{"compound": "gallium nitride", "system": "interstitial F atom next to Ge on the Ga site (F_i–Ge_Ga), charge +1, spin 1/2, about C1 symmetry, nucleus: Ga with 4 N at 1.94 to 1.96 Å, 1.95 Å from the atom with the most spin", "method": "r2SCAN on HSE06 geometries", "remark": "this charge is never the stable one; the isotropic part lacks core polarization; in a test radical the isotropic part was over 25% off the all-electron value", "A_iso(⁶⁹Ga) [MHz]": -71.7, "anisotropic part (A∥ − a_iso)/2 of the ⁶⁹Ga hyperfine interaction [MHz]": -2.25}
{"compound": "gallium arsenide", "system": "Pd on the Ga site (Pd_Ga), charge 0, spin 3/2, about Td symmetry, nucleus: Ga with 4 As at 2.45 Å, 6.94 Å from the atom with the most spin, mean of 12 alike", "method": "DD-PBE0 on HSE06 geometries", "remark": "the ground state is unsure; the isotropic part lacks core polarization", "A_iso(⁶⁹Ga) [MHz]": -2.44, "anisotropic part (A∥ − a_iso)/2 of the ⁶⁹Ga hyperfine interaction [MHz]": -0.07}
{"compound": "beta-gallium oxide", "system": "Zn on the Ga site next to Li on the Ga site (Zn_Ga–Li_Ga), charge 0, spin 1/2, on the Ga site with 4 O at a mean 1.84 Å and the Ga site with 4 O at a mean 1.84 Å, about C1 symmetry, nucleus: Ga with 4 O at 1.83 to 1.86 Å, 3.2 Å from the atom with the most spin", "method": "DD-PBE0 on HSE06 geometries", "remark": "the isotropic part lacks core polarization", "A_iso(⁶⁹Ga) [MHz]": -40.7, "anisotropic part (A∥ − a_iso)/2 of the ⁶⁹Ga hyperfine interaction [MHz]": 0.67}